First-principles data

SrTe [I-43m], (321) surface
functional: r2SCAN+rVV10
surface energy: 0.48 J m⁻²